Comparing methods with experiment: density

turquoise (CuAl6(PO4)4(OH)8·4H2O): calculated: r²SCAN+U 2.95 g/cm³; DFT (r2SCAN) 2.95 g/cm³ | measured: 2.84 g/cm³ (turquoise, single crystal)
Na2ZrO3 (C2/c): calculated: DFT (r2SCAN) 3.438 g/cm³ | measured: 4 g/cm³
MgMnF6 (R-3): calculated: DFT (r2SCAN) 3.43 g/cm³; r²SCAN+rVV10 3.56 g/cm³; r²SCAN+U 3.43 g/cm³ | measured: 3.39 g/cm³ (LiSbF6 type, X-ray density)
CsH2PO4 (P21/m): calculated: DFT-PBE 3.084 g/cm³; r²SCAN+rVV10 3.42 g/cm³; DFT-PBEsol 3.317 g/cm³; DFT (r2SCAN) 3.288 g/cm³ | measured: 3.304 g/cm³ (298 K); 3.2 g/cm³ (monoclinic)
antifluorite Li2Te: calculated: DFT-PBE 3.398 g/cm³; DFT (r2SCAN) 3.4 g/cm³; r²SCAN+rVV10 3.45 g/cm³; DFT-PBEsol 3.506 g/cm³; hybrid DFT (HSE06) 3.45 g/cm³ | measured: 3.39 g/cm³ (fluorite, X-ray)
MAX-phase Mo2GaC: calculated: DFT (LDA) 8.9 g/cm³; DFT-PBE 8.46 g/cm³; DFT (r2SCAN) 8.58 g/cm³; DFT-PBEsol 8.73 g/cm³; revTPSS 8.7 g/cm³ | measured: 8.79 g/cm³ (theoretical density from lattice parameters)
melilite-type Sr2MnGe2OS6: calculated: DFT (r2SCAN) 3.43 g/cm³ | measured: 3.45 g/cm³ (tetragonal, calculated from lattice parameters, X-ray)
spinel Co3O4: calculated: r²SCAN+U 6.05 g/cm³; DFT (r2SCAN) 6.14 g/cm³; hybrid DFT (HSE06) 6.12 g/cm³; DFT-PBEsol 6.307 g/cm³; DFT-PBE 6.017 g/cm³ | measured: 6.07 g/cm³ (288 to 298 K); 6.11 g/cm³ (spinel, X-ray density); 6.0591 g/cm³ (spinel, 301 K); 6.073 g/cm³
O3-type NaCrS2 (R-3m): calculated: r²SCAN+rVV10 3.28 g/cm³; DFT (r2SCAN) 3.23 g/cm³; DFT-PBE 3.21 g/cm³; DFT-PBEsol 3.324 g/cm³ | measured: 3.3 g/cm³ (caswellsilverite, calculated from cell, X-ray)
hexagonal RbMnCl3: calculated: r²SCAN+rVV10 3.24 g/cm³; r²SCAN+U 3.08 g/cm³; r²SCAN+U+rVV10 3.16 g/cm³ | measured: 3.1 g/cm³ (hexagonal, hexagonal BaTiO3 type, immersion)
Pb6WO6(BO3)2 (Cmcm): calculated: r²SCAN+rVV10 8.05 g/cm³ | measured: 7.935 g/cm³ (calculated from X-ray cell, X-ray diffraction)
MnO2 (I4/m): calculated: hybrid DFT (HSE06) 4.34 g/cm³; r²SCANh 4.35 g/cm³; r²SCAN+U 4.27 g/cm³; r²SCAN+rVV10 4.36 g/cm³; DFT (r2SCAN) 4.32 g/cm³ | measured: 4.21 g/cm³ (α); 4230 kg/m³, or 4.23 g/cm³ (cryptomelane, α)